DFT results

A15 Mo3Ga, r2SCAN structure; r²SCAN + Boltzmann transport with a constant mean free path (remark: this method missed its lab check); apparent carrier density from the size of the mean Hall coefficient at 295 K: 3.01 ×10²² cm⁻³; Hall mobility at 295 K per nm of mean free path: 1.56 cm²/(V s)
LuZn3 [Pnma], r2SCAN structure, axes b < a < c; PBEsol + Boltzmann transport with a constant mean free path (remark: the same calculation in r2SCAN missed its lab check); apparent carrier density from the size of the mean Hall coefficient at 295 K: 2.21 ×10²² cm⁻³; Hall mobility at 295 K per nm of mean free path: 1.74 cm²/(V s)
Ag [Fm-3m], r2SCAN structure; r²SCAN + spin-orbit coupling + Boltzmann transport with a constant mean free path (remark: the same calculation in r2SCAN missed its lab check); apparent carrier density from the size of the mean Hall coefficient at 295 K: 8.79 ×10²² cm⁻³; Hall mobility at 295 K per nm of mean free path: 0.834 cm²/(V s)
La3Ta2N6 [I4/mmm], r2SCAN structure; PBEsol + Boltzmann transport with a constant mean free path (remark: the same calculation in r2SCAN missed its lab check; so anisotropic that a polycrystal's value can lie far from the mean); apparent carrier density from the size of the mean Hall coefficient at 295 K: 0.297 ×10²² cm⁻³; Hall mobility at 295 K per nm of mean free path: 5.89 cm²/(V s)
Lu2Pd2Pb [P4/mbm], r2SCAN structure; r²SCAN + spin-orbit coupling + Boltzmann transport with a constant mean free path (remark: the same calculation in r2SCAN missed its lab check); apparent carrier density from the size of the mean Hall coefficient at 295 K: 5.14 ×10²² cm⁻³; Hall mobility at 295 K per nm of mean free path: 0.768 cm²/(V s)
HfV2H4 [I41/a], r2SCAN structure; HSE06 + Boltzmann transport with a constant mean free path (remark: the same calculation in r2SCAN missed its lab check); apparent carrier density from the size of the mean Hall coefficient at 295 K: 7.47 ×10²² cm⁻³; Hall mobility at 295 K per nm of mean free path: 0.562 cm²/(V s)
Nb2B3 [Cmcm], r2SCAN structure, axes c < a < b; r²SCAN + Boltzmann transport with a constant mean free path (remark: this method missed its lab check; the bands' parts of the mean Hall coefficient nearly cancel, so unequal scattering could change even its sign); apparent carrier density from the size of the mean Hall coefficient at 295 K: 13.7 ×10²² cm⁻³; Hall mobility at 295 K per nm of mean free path: 0.421 cm²/(V s)
filled β-Mn-type Mo3Pd2N, r2SCAN structure; PBEsol + Boltzmann transport with a constant mean free path (remark: the same calculation in r2SCAN missed its lab check; the mean Hall coefficient's sign depends on the scattering that is assumed); apparent carrier density from the size of the mean Hall coefficient at 295 K: 12.2 ×10²² cm⁻³; Hall mobility at 295 K per nm of mean free path: 0.101 cm²/(V s)
face-centered cubic potassium, r2SCAN structure; r²SCAN + Boltzmann transport with a constant mean free path (remark: this method missed its lab check); apparent carrier density from the size of the mean Hall coefficient at 295 K: 1.30 ×10²² cm⁻³; Hall mobility at 295 K per nm of mean free path: 2.09 cm²/(V s)
Li7Sn2 [Cmmm], r2SCAN structure, axes c < a < b; HSE06 + Boltzmann transport with a constant mean free path (remark: the same calculation in r2SCAN missed its lab check; so anisotropic that a polycrystal's value can lie far from the mean); apparent carrier density from the size of the mean Hall coefficient at 295 K: 0.468 ×10²² cm⁻³; Hall mobility at 295 K per nm of mean free path: 2.52 cm²/(V s)
CsCl-type YTl, r2SCAN structure; r²SCAN + spin-orbit coupling + Boltzmann transport with a constant mean free path (remark: the same calculation in r2SCAN missed its lab check); apparent carrier density from the size of the mean Hall coefficient at 295 K: 2.99 ×10²² cm⁻³; Hall mobility at 295 K per nm of mean free path: 1.03 cm²/(V s)
η-AuSn4 [Ccce], r2SCAN structure, axes c < a < b; r²SCAN + spin-orbit coupling + Boltzmann transport with a constant mean free path (remark: the same calculation in r2SCAN missed its lab check); apparent carrier density from the size of the mean Hall coefficient at 295 K: 7.07 ×10²² cm⁻³; Hall mobility at 295 K per nm of mean free path: 0.568 cm²/(V s)
Co4SnSb12 [Im-3], r2SCAN structure; LAK + Boltzmann transport with a constant mean free path (remark: the same calculation in r2SCAN missed its lab check); apparent carrier density from the size of the mean Hall coefficient at 295 K: 1.54 ×10²² cm⁻³; Hall mobility at 295 K per nm of mean free path: 1.49 cm²/(V s)
Hf2Ga3 [Fdd2], r2SCAN structure, axes c < a < b; HSE06 + Boltzmann transport with a constant mean free path (remark: the same calculation in r2SCAN missed its lab check); apparent carrier density from the size of the mean Hall coefficient at 295 K: 1.48 ×10²² cm⁻³; Hall mobility at 295 K per nm of mean free path: 2.20 cm²/(V s)
LaRh2P2 [P4/nmm], r2SCAN structure; LAK + Boltzmann transport with a constant mean free path (remark: the same calculation in r2SCAN missed its lab check; so anisotropic that a polycrystal's value can lie far from the mean); apparent carrier density from the size of the mean Hall coefficient at 295 K: 1.29 ×10²² cm⁻³; Hall mobility at 295 K per nm of mean free path: 2.50 cm²/(V s)
h-ZrRuP [P-62m], r2SCAN structure; r²SCAN + spin-orbit coupling + Boltzmann transport with a constant mean free path (remark: the same calculation in r2SCAN missed its lab check; so anisotropic that a polycrystal's value can lie far from the mean); apparent carrier density from the size of the mean Hall coefficient at 295 K: 0.915 ×10²² cm⁻³; Hall mobility at 295 K per nm of mean free path: 4.21 cm²/(V s)
Bi2Ta3S6 [P63/mcm], r2SCAN structure; r²SCAN + spin-orbit coupling + Boltzmann transport with a constant mean free path (remark: the same calculation in r2SCAN missed its lab check); apparent carrier density from the size of the mean Hall coefficient at 295 K: 0.468 ×10²² cm⁻³; Hall mobility at 295 K per nm of mean free path: 3.18 cm²/(V s)
Nb4CuSi [P4/mcc], r2SCAN structure; HSE06 + Boltzmann transport with a constant mean free path (remark: the same calculation in r2SCAN missed its lab check; the mean Hall coefficient's sign depends on the scattering that is assumed; so anisotropic that a polycrystal's value can lie far from the mean); apparent carrier density from the size of the mean Hall coefficient at 295 K: 13.7 ×10²² cm⁻³; Hall mobility at 295 K per nm of mean free path: 0.324 cm²/(V s)
Ta6Zn7 [R-3m], r2SCAN structure; LAK + Boltzmann transport with a constant mean free path (remark: the same calculation in r2SCAN missed its lab check); apparent carrier density from the size of the mean Hall coefficient at 295 K: 0.575 ×10²² cm⁻³; Hall mobility at 295 K per nm of mean free path: 3.53 cm²/(V s)
Li2MgTl [Fm-3m], r2SCAN structure; PBEsol + Boltzmann transport with a constant mean free path (remark: the same calculation in r2SCAN missed its lab check); apparent carrier density from the size of the mean Hall coefficient at 295 K: 8.83 ×10²² cm⁻³; Hall mobility at 295 K per nm of mean free path: 0.626 cm²/(V s)
HfRuSi [P-62m], r2SCAN structure; LAK + Boltzmann transport with a constant mean free path (remark: the same calculation in r2SCAN missed its lab check; so anisotropic that a polycrystal's value can lie far from the mean); apparent carrier density from the size of the mean Hall coefficient at 295 K: 1.22 ×10²² cm⁻³; Hall mobility at 295 K per nm of mean free path: 3.31 cm²/(V s)
RuSb [Pnma], r2SCAN structure, axes b < a < c; r²SCAN + Boltzmann transport with a constant mean free path (remark: this method missed its lab check); apparent carrier density from the size of the mean Hall coefficient at 295 K: 3.90 ×10²² cm⁻³; Hall mobility at 295 K per nm of mean free path: 1.30 cm²/(V s)
Ti2CdC [P63/mmc], r2SCAN structure; HSE06 + Boltzmann transport with a constant mean free path (remark: the same calculation in r2SCAN missed its lab check; so anisotropic that a polycrystal's value can lie far from the mean); apparent carrier density from the size of the mean Hall coefficient at 295 K: 1.24 ×10²² cm⁻³; Hall mobility at 295 K per nm of mean free path: 3.45 cm²/(V s)
LuNiPb [P-62m], r2SCAN structure; PBEsol + Boltzmann transport with a constant mean free path (remark: the same calculation in r2SCAN missed its lab check; so anisotropic that a polycrystal's value can lie far from the mean); apparent carrier density from the size of the mean Hall coefficient at 295 K: 0.647 ×10²² cm⁻³; Hall mobility at 295 K per nm of mean free path: 4.28 cm²/(V s)